{"formula": "erbium silver silicide ErAgSi", "sg": "P-62m, #189", "xc": "r²SCAN with spin–orbit coupling", "remark": "The undoped crystal's own electrons and holes change the coefficient by 10 μV/K or more up to 10²¹ per cm³ at 300 K, up to 10²¹ at 600 K and up to 10²¹ at 900 K, and the second set's often at heavier doping and lower temperature too. Those values, of which some even have their sign reversed, hang on the overlap, and on giving electrons and holes the same relaxation time. r2SCAN can close a real gap. In the DFT code and without spin-orbit coupling, HSE06 gives these bands no gap", "undoped Seebeck coefficient (a, 300 K) [μV/K]": -6, "undoped Seebeck coefficient (a, 600 K) [μV/K]": 1, "undoped Seebeck coefficient (a, 900 K) [μV/K]": 13, "undoped Seebeck coefficient (c, 300 K) [μV/K]": -22, "undoped Seebeck coefficient (c, 600 K) [μV/K]": -25, "undoped Seebeck coefficient (c, 900 K) [μV/K]": -20}
{"formula": "inverse spinel Zn2SnO4", "sg": "Imma, #74", "case": "n-type conduction", "xc": "HSE06 with spin–orbit coupling", "Seebeck coefficient at 600 K (doping 1e+18 per cm³) [μV/K]": -411, "Seebeck coefficient at 600 K (doping 1e+19 per cm³) [μV/K]": -220, "Seebeck coefficient at 600 K (doping 1e+20 per cm³) [μV/K]": -74}
{"formula": "BaSrAg2Se2F2", "sg": "P4mm, #99", "xc": "HSE06 hybrid DFT", "electronic permittivity": 4.92, "refractive index": 2.22, "birefringence": 0.255, "reflectance below the gap": 0.143, "electronic polarisability [Å³ per formula unit]": 23.1}
{"formula": "NaFe(SeO4)2", "sg": "C2/m, #12", "xc": "r²SCAN+U and HSE06", "strongest infrared line [cm-1]": 770, "strongest infrared line's intensity [km/mol]": 1961, "total infrared intensity [km/mol]": 7389, "highest polar longitudinal frequency [cm-1]": 996}